Computed values

Task: estimate the TASK on r2SCAN geometries result for heavily doped InGaZnO4 (R3m) in which 1.4×10²¹ vanadium atoms per cm³ replace 11.1% of the gallium atoms (Ga and Zn on separate crystal planes, periodically arranged neutral dopants, cell fixed to the undoped r2SCAN one, site point group m, spin-orbit interaction omitted) (remark: not checked against measurements; another form is close in energy, and other methods may prefer it).
Answer: share of the conduction band edge on V 0.7 % and spin splitting of the conduction band edge (minority minus majority) 0.025 eV

Q: What does r²SCAN give for 3C-SiC:V (F-43m, [V] = 1.5×10²¹ cm⁻³, 3.12% of Si sites) (without spin-orbit coupling, r2SCAN cell size and shape kept as before doping, periodically spaced neutral dopants, local point group -42m) (remark: not checked against measurements; another form is close in energy, and other methods may prefer it)?
A: The share of the conduction band edge on V is 8.2 % and the spin splitting of the conduction band edge (minority minus majority) is 0.021 eV.